First-principles data

DFT (r2SCAN) run on beta-Ag2Te (P21/c), (010) surface, 4.4 Å thick film finished: VBM depth below vacuum = 4.36 eV